RPBE//rev-vdW-DF2 gives BH3(ads) → BH2(ads) + H(ads) on Rh(211) at a Cl precoverage of 5.6 nm⁻² (lateral cell area: 1.07 nm²) (remark: not checked against measurements) a reaction energy for separately adsorbed reactants and products of -0.50 eV.